Simulation summary

r²SCAN-D4/SMD//B3LYP-D4 run on Sn-O bond breaking by HF(aq) plus H3O⁺(aq) in SnO2 modeled as a Sn(OH)F2-OSn(OH)3 cluster, 3 further explicit waters, etchant at 1 mol/L, its parts already together, a path on which the metal first binds the new group (remark: this method missed its lab check; the vibrations don't confirm a saddle; includes the metal's uptake of water; the metal may hold too few waters; forms with a further bridge, which can be much lower, were left out) finished: Gibbs energy of the first transition state relative to the separated reactants (Sn-F forms and H transfer, 25 °C) = -110.5 kJ/mol
ωB97M-V/C-PCM//B3LYP-D4 run on Al-O bond-breaking reaction in aqueous etching of Al silicate by the Cl⁻ ion (cluster model Al(OH)2(H2O)-OSi(OH)3), 3 further explicit waters, etchant at 1 mol/L, a path on which the metal first binds the new group (remark: this method missed its lab check; includes the metal's uptake of water; the metal may hold too few waters; forms with a further bridge, which can be much lower, were left out) finished: Gibbs energy of the first transition state relative to the separated reactants (Al-Cl forms and H transfer, 25 °C) = 18.9 kJ/mol
PBE0-D3(BJ)/SMD//B3LYP-D4 run on aqueous cleavage of the Ge-Ge bond of GeH2(OH)-GeH3 (a cluster model of germanium) by F⁻ with NH4⁺, 3 further explicit waters, etchant at 1 mol/L, its parts already together, associative path (remark: this method missed its lab check; no saddle was found, so a constrained structure stands in for it) finished: Gibbs energy of the first transition state relative to the separated reactants (Ge-F forms, 25 °C) = 46.5 kJ/mol
ωB97M-V/C-PCM//B3LYP-D4 run on oxalic acid cleavage of the Zr-O bond in Zr(OH)3-OZr(OH)3, a cluster model of ZrO2, in aqueous solution, 3 further explicit waters, etchant at 1 mol/L, a path on which the metal first binds the new group (remark: this method missed its lab check; in ωB97M-V/SMD it lies below a neighboring minimum, so is no barrier from that side; includes the metal's uptake of water; the metal may hold too few waters; forms with a further bridge, which can be much lower, were left out) finished: Gibbs energy of the first transition state relative to the separated reactants (Zr-O forms, 25 °C) = -110.5 kJ/mol
ωB97M-V/C-PCM//B3LYP-D4 run on the aqueous cleavage of the Si-Br bond of Si(SiH3)3-Br (a cluster model of silicon after a halogen's etch) by acid hydrolysis with H3O⁺, 4 further explicit waters, etchant at 1 mol/L, associative path (remark: this method missed its lab check; no saddle was found, so a constrained structure stands in for it; probably too high, as the hydronium must stay beside the bond) finished: Gibbs energy of the first transition state relative to the separated reactants (Si-O forms, 25 °C) = 64.9 kJ/mol
LC-ωPBE-D3(BJ)/SMD//B3LYP-D4 run on breaking of the Ge-Si bond in a cluster model of SiGe, Ge(SiH3)(OH)F-SiH3, on reaction with F⁻ in the aqueous phase, 3 further explicit waters, etchant at 1 mol/L, associative path (remark: this method missed its lab check; no saddle was found, so a constrained structure stands in for it) finished: Gibbs energy of the first transition state relative to the separated reactants (Ge-F forms, 25 °C) = 44.2 kJ/mol
ωB97M-V/C-PCM//B3LYP-D4 run on the aqueous cleavage of the Si-H bond of SiH2(GeH3)-H (a cluster model of SiGe) by NH2O⁻, 3 further explicit waters, etchant at 1 mol/L, associative path (remark: this method missed its lab check; the vibrations don't confirm a saddle) finished: Gibbs energy of the first transition state relative to the separated reactants (Si-O forms, 25 °C) = 29.4 kJ/mol
ωB97M-V/C-PCM//B3LYP-D4 run on aqueous-phase Si–N bond breaking by H3PO4 in silicon nitride modeled by the SiF3-NHSiH3 cluster, 2 further explicit waters, etchant at 1 mol/L, associative path (remark: this method missed its lab check; in ωB97M-V/SMD it lies below a neighboring minimum, so is no barrier from that side) finished: Gibbs energy of the first transition state relative to the separated reactants (Si-O forms, 25 °C) = 31.7 kJ/mol
r²SCAN-D4/SMD//B3LYP-D4 run on reaction of HF with the yttrium silicate model compound Y(OH)2(H2O)-OSi(OH)3 to break the Y–O bond under aqueous conditions, 3 further explicit waters, etchant at 1 mol/L, a path on which the metal first binds the new group (remark: this method missed its lab check; includes the metal's uptake of water; the metal may hold too few waters; forms with a further bridge, which can be much lower, were left out) finished: Gibbs energy of the first transition state relative to the separated reactants (Y-F forms, 25 °C) = -62.4 kJ/mol, Gibbs energy of the intermediate relative to the separated reactants (with the bond whole and a new group other than water on the metal, 25 °C) = -94.5 kJ/mol, Gibbs energy of the second transition state relative to the separated reactants (Y-O breaks, 25 °C) = -65.3 kJ/mol
PBE0-D3(BJ)/SMD//B3LYP-D4 run on aqueous cleavage of the Si-O bond of Si(OSiH3)2(CH3)-OSiH3 (a cluster model of a low-k organosilicate) by water (helped by acetic acid), 3 further explicit waters, etchant at 1 mol/L, associative path (remark: this method missed its lab check; in ωB97M-V/SMD it lies below a neighboring minimum, so is no barrier from that side) finished: Gibbs energy of the first transition state relative to the separated reactants (Si-O forms, 25 °C) = 80.7 kJ/mol
DLPNO-CCSD(T)/CBS//B3LYP-D4 plus ωB97M-V/SMD solvation run on wet-etch step in which aqueous OH⁻ breaks the Si-H bond of the silicon model cluster Si(SiH3)3-H, no further explicit waters, etchant at 1 mol/L, associative path (remark: this method missed its lab check; no saddle was found, so a constrained structure stands in for it; with so few waters the separated reactants lie too high, so the etchant seems too reactive) finished: Gibbs energy of the first transition state relative to the separated reactants (Si-O forms, 25 °C) = 31.3 kJ/mol
ωB97M-V/SMD//B3LYP-D4 run on cleavage of the Si-O bond of SiH(SiH3)2-OH, a cluster model of silicon, by H₂O in aqueous solution, 3 further explicit waters, in pure water, associative path (remark: this method missed its lab check; in ωB97M-V/SMD it lies below a neighboring minimum, so is no barrier from that side) finished: Gibbs energy of the first transition state relative to the separated reactants (Si-O forms and 2 H transfers, 25 °C) = 90.8 kJ/mol, Gibbs energy of the second transition state relative to the separated reactants (H transfer, 25 °C) = 90.2 kJ/mol
LC-ωPBE-D3(BJ)/SMD//B3LYP-D4 run on aqueous Sn-O scission with H3PO4 as the etching species (Sn(OH)3-OSn(OH)3 cluster for SnO2), 3 further explicit waters, etchant at 1 mol/L, a path on which the metal first binds the new group (remark: this method missed its lab check; the vibrations don't confirm a saddle; includes the metal's uptake of water; the metal may hold too few waters; forms with a further bridge, which can be much lower, were left out) finished: Gibbs energy of the first transition state relative to the separated reactants (Sn-O forms and H transfer, 25 °C) = -68.5 kJ/mol
ωB97M-V/C-PCM//B3LYP-D4 run on NH3-assisted hydrolysis of the Si–O bond in Si(CH3)2(OH)-OSi(OH)3 (a low-k organosilicate cluster model) in aqueous solution, 3 further explicit waters, etchant at 1 mol/L, associative path (remark: this method missed its lab check; in ωB97M-V/SMD it lies below a neighboring minimum, so is no barrier from that side) finished: Gibbs energy of the first transition state relative to the separated reactants (Si-O forms and H transfer, 25 °C) = 67.9 kJ/mol
PBE0-D3(BJ)/SMD//B3LYP-D4 run on the aqueous cleavage of the Si-O bond of SiF3-OSiH3 (a cluster model of SiO2) by OH⁻, 6 further explicit waters, etchant at 1 mol/L, associative path (remark: this method missed its lab check; no saddle was found, so a constrained structure stands in for it) finished: Gibbs energy of the first transition state relative to the separated reactants (Si-O forms and H transfer, 25 °C) = 32.7 kJ/mol
ωB97M-V/SMD//B3LYP-D4 run on the aqueous cleavage of the Si-Si bond of SiH3-SiH3 (a cluster model of silicon) by OH⁻, no further explicit waters, etchant at 1 mol/L, associative path (remark: this method missed its lab check; the vibrations don't confirm a saddle; with so few waters the separated reactants lie too high, so the etchant seems too reactive) finished: Gibbs energy of the first transition state relative to the separated reactants (Si-O forms, 25 °C) = 27.8 kJ/mol
r²SCAN-D4/SMD//B3LYP-D4 run on the aqueous cleavage of the Si-N bond of Si(NH2)F2-N(SiH3)2 (a cluster model of silicon nitride) by H2PO4⁻, 3 further explicit waters, etchant at 1 mol/L, associative path (remark: this method missed its lab check; no saddle was found, so a constrained structure stands in for it) finished: Gibbs energy of the first transition state relative to the separated reactants (Si-O forms, 25 °C) = 26.6 kJ/mol
PBE0-D3(BJ)/SMD//B3LYP-D4 run on the aqueous cleavage of the Si-Si bond of SiH2F-SiH3 (a cluster model of silicon) by HF with H3O⁺, 3 further explicit waters, etchant at 1 mol/L, its parts already together, associative path (remark: this method missed its lab check; in ωB97M-V/SMD it lies below a neighboring minimum, so is no barrier from that side) finished: Gibbs energy of the first transition state relative to the separated reactants (Si-F forms and H transfer, 25 °C) = 45.6 kJ/mol
LC-ωPBE-D3(BJ)/SMD//B3LYP-D4 run on aqueous-phase Si–N bond scission by F⁻/NH4⁺ in the SiN_x model cluster Si(NH2)F2-N(SiH3)2, 3 further explicit waters, etchant at 1 mol/L, its parts already together, associative path (remark: this method missed its lab check; the vibrations don't confirm a saddle) finished: Gibbs energy of the first transition state relative to the separated reactants (Si-F forms, 25 °C) = 31.1 kJ/mol
r²SCAN-D4/SMD//B3LYP-D4 run on Si–Si bond cleavage by HF in water at the (100)-like SiH2-Si edge site of the H-terminated Si10 cage cluster, 3 further explicit waters, etchant at 1 mol/L, associative path (remark: this method missed its lab check; in ωB97M-V/SMD it lies below a neighboring minimum, so is no barrier from that side) finished: Gibbs energy of the first transition state relative to the separated reactants (Si-F forms and 2 H transfers, 25 °C) = 69.7 kJ/mol, Gibbs energy of the third transition state relative to the separated reactants (H transfer, 25 °C) = 88.9 kJ/mol
ωB97M-V/SMD//B3LYP-D4 run on aqueous-phase oxidation of In(OH)2(H2O)-PH2 (a model cluster for InP) with Br2 at the In-P bond, 3 further explicit waters, etchant at 1 mol/L, multistep oxidation (remark: this method missed its lab check; no saddle was found, so a constrained structure stands in for it; includes the metal's uptake of water; the metal may hold too few waters) finished: Gibbs energy of the first transition state relative to the separated reactants (P-Br forms and Br-Br breaks, 25 °C) = 10.2 kJ/mol
ωB97M-V/SMD//B3LYP-D4 run on Si–H bond-breaking reaction of SiGe with HF in aqueous media (cluster model: SiH(GeH3)(OH)–H), 3 further explicit waters, etchant at 1 mol/L, associative path (remark: this method missed its lab check; in ωB97M-V/SMD it lies below a neighboring minimum, so is no barrier from that side) finished: Gibbs energy of the first transition state relative to the separated reactants (Si-F forms and 2 H transfers, 25 °C) = 54.2 kJ/mol
LC-ωPBE-D3(BJ)/SMD//B3LYP-D4 run on aqueous-phase oxidation of In(OH)2(H2O)-NH2 (a model cluster for InN) with H2O2 at the In-N bond, 3 further explicit waters, etchant at 1 mol/L, multistep oxidation (remark: this method missed its lab check; includes the metal's uptake of water; the metal may hold too few waters) finished: Gibbs energy of the first transition state relative to the separated reactants (In-O forms and H transfer, 25 °C) = 26.1 kJ/mol
ωB97M-V/C-PCM//B3LYP-D4 run on the aqueous cleavage of the In-P bond of InCl2(H2O)-PH2 (a cluster model of InP) by acid hydrolysis with H3O⁺, 3 further explicit waters, etchant at 1 mol/L, hydrolysis (remark: this method missed its lab check; includes the metal's uptake of water; the metal may hold too few waters) finished: Gibbs energy of the first transition state relative to the separated reactants (2 H transfers, 25 °C) = 59.7 kJ/mol